Q: What does DFT-PBEsol give for PdMg2H2 (space group I4/mmm)?
A: The net spin moment is 0.00 μB per atom.

Task: estimate the DFT-r2SCAN result for LiBeH6B (space group C2).
Answer: net spin moment 0.00 μB per atom

Task: estimate the DFT-r2SCAN result for Pu2MnN3 (space group Immm).
Answer: net spin moment 0.99 μB per atom

Q: What does DFT-r2SCAN give for Bi2PbBa6 (space group I4/mmm)?
A: The net spin moment is 0.18 μB per atom.

Task: estimate the r²SCAN+rVV10 result for MoTaSe4 (space group R3m).
Answer: net spin moment 0.11 μB per atom

Task: estimate the DFT-r2SCAN result for sodium ethanedioate (space group I41/amd).
Answer: net spin moment 0.00 μB per atom

Task: estimate the DFT-r2SCAN result for Ni2YKP2 (space group P63/mmc).
Answer: net spin moment 0.00 μB per atom

Task: estimate the DFT-r2SCAN result for NbGeSb (space group P4/nmm).
Answer: net spin moment 0.00 μB per atom

Task: estimate the HSE06+D3 result for Mg2AsBr (space group I-42d).
Answer: net spin moment 0.00 μB per atom

Task: estimate the r²SCAN+rVV10 result for BiKCs2Cl6 (space group R-3).
Answer: net spin moment 0.00 μB per atom

Q: What does DFT-r2SCAN give for Be3SiAs2Se2 (space group P-4m2)?
A: The net spin moment is 0.00 μB per atom.

Q: What does DFT-HSE06 give for Ga2MgGeO6 (space group R3)?
A: The net spin moment is 0.00 μB per atom.

Q: What does DFT-r2SCAN give for ReBeGa2 (space group I4/mmm) (remark: the magnetic order is undecided)?
A: The net spin moment is 0.00 μB per atom.

Task: estimate the DFT-r2SCAN result for VCu2RbS4 (space group Ama2).
Answer: net spin moment 0.00 μB per atom

Q: What does r²SCAN+rVV10 give for BaNa4O3 (space group R-3m)?
A: The net spin moment is 0.00 μB per atom.

Q: What does DFT-r2SCAN give for PbMgDy (space group I4/mmm) (remark: 4f moments left out)?
A: The net spin moment is 0.00 μB per atom.